DFT results

According to r2SCAN, a Zn atom (bonded to 4 O; 3.84 Å from the defect) (the higher in coupling of 2 such) at interstitial H (charge -1; as a hydroxyl; nearest metals Zn at 2.0 Å, Zn at 2.3 Å, Zn at 2.5 Å, Zn at 2.5 Å and Zn at 2.8 Å) in amorphous In-Zn-O with In:Zn = 1:5 (remark: such values missed their lab check; a learned potential made the glass; it may ionize in a larger cell; metals trap two of the electrons, and in HSE06 such forms are almost never as stable as charge +1) has a nuclear quadrupole coupling constant C_Q of ⁶⁷Zn of 28.6 MHz and an asymmetry parameter η of the electric field gradient tensor of 0.56.

According to r2SCAN, a Zn atom (bonded to 4 O at 1.93 to 2.12 Å) in amorphous indium gallium zinc oxide with an atomic ratio of In:Ga:Zn = 1:3:6 (defect-free, quenched sample 8) (remark: such values missed their lab check; a learned potential made the glass) has a nuclear quadrupole coupling constant C_Q of ⁶⁷Zn of 20.0 MHz and an asymmetry parameter η of the electric field gradient tensor of 0.81.